DFT results

Compound & Space group & System & Method & Remark & Result & measured \\
\hline
AsOF & P21 & -0.5% biaxial strain parallel to (010) & AK13 & - & harmonic mean of the directional hole effective masses 2.061 mₑ & - \\
C18H12F4 & P-1 & uniaxial [010] strain of +2% & non-SCC DFTB+LJ (tight binding) & doubtful & harmonic mean of the directional hole effective masses 3.093 mₑ & - \\
CH3F2NOS & P-1 & under 0.5 GPa & rVV10 & doubtful & harmonic mean of the directional hole effective masses 5.234 mₑ & - \\
SnGe4Si7 & Cm & - & r2SCAN & - & harmonic mean of the directional hole effective masses 0.193 mₑ & - \\
SrCaRuH6 & F-43m & - & r2SCAN & doubtful & harmonic mean of the directional hole effective masses 9.036 mₑ & - \\
α-boron & R-3m & uniaxial [11-20] strain of -0.8% & PBEsol & - & harmonic mean of the directional hole effective masses 0.275 mₑ; E(ε) − E(0) 0.854 meV per atom; tension-positive uniaxial stress -3.711 GPa & unstrained B (β-rhombohedral, R-3m): hole mass 1.8 m_e \\
In6Al3GaP10 & Pm & - & r2SCAN & - & harmonic mean of the directional hole effective masses 0.257 mₑ & - \\
KAsZr2O6 & Amm2 & under 6 GPa & r2SCAN & - & harmonic mean of the directional hole effective masses 1.849 mₑ & - \\